Be4CoSi (F-43m) / DFT-r2SCAN / incompressibility: 166 GPa
Ti2Sc3K3O10 (Cmcm) / r2SCAN+rVV10 / incompressibility: 85 GPa
GaEuSi (P63/mmc) / DFT-r2SCAN / incompressibility: 65 GPa
SrAgSb (P63/mmc), no spin / DFT-r2SCAN / incompressibility: 47 GPa
Cu2SiO4 (I-42m) / DFT-r2SCAN / incompressibility: 116 GPa
Al2FeZr6 (P-62m) / DFT-r2SCAN / incompressibility: 101 GPa
weissbergite (thallium antimony sulfide) / DFT-r2SCAN / incompressibility: 20 GPa
Cs2C7N10 (P1) / r2SCAN+rVV10 / incompressibility: 25 GPa
ZnNiZr2B2 (Amm2) / DFT-r2SCAN / incompressibility: 171 GPa
ScCuSe2 (P3m1) / r2SCAN+rVV10 / incompressibility: 79 GPa
Al5Co2Ta (I4/mmm) / DFT-r2SCAN / incompressibility: 162 GPa
RuBe2 (P4/nmm) / DFT-r2SCAN / incompressibility: 193 GPa
GdCu2 (Imma) / DFT-PBE / incompressibility: 74 GPa
SnB6 (Pm-3m), no spin / DFT-PBE / incompressibility: 151 GPa
CrW3N6 (C2/m) / DFT-r2SCAN / incompressibility: 316 GPa
Cr3ZnC (R-3m) / DFT-r2SCAN / incompressibility: 141 GPa